DFT results

Formula, Symmetry, Case, Theory, Volume [Å³ per atom]
Sn4Ag2Au, C2/m, (001)-plane biaxial strain: +3%, PET-OMat-S (machine-learned potential), 24.7
AlFe6Ge, P-6m2, ISPIN = 1, optPBE-vdW, 11.2
Cu2MgSiSSe3, Cm, ordered Cm structure with 67% unlike-atom pairs, HSE06, 21.4
CdHg3Se2Te2, R3m, -, r²SCAN, 32.4